Calculated properties

Compound, Space group, Theory, Magnetization M [μB/atom]
Sc2MoN3, C222, r2SCAN, 0.00